According to HSE, KTiS2 (space group R3m) has a largest unsigned sphere-projected magnetic moment among titanium sites of 0.81 Bohr magnetons.
At the HSE level, LiNpO2(AsO4) (space group P-1) shows a largest unsigned sphere-projected magnetic moment among neptunium sites of 0.81 Bohr magnetons.
According to HSE, Y4Si2C (space group C2/m) has a largest unsigned sphere-projected magnetic moment among yttrium sites of 0.14 Bohr magnetons.
At the HSE level, Co3In2O8 (space group C2/m) shows a largest unsigned sphere-projected magnetic moment among cobalt sites of 0.28 Bohr magnetons and a largest unsigned sphere-projected magnetic moment among oxygen sites of 0.17 Bohr magnetons.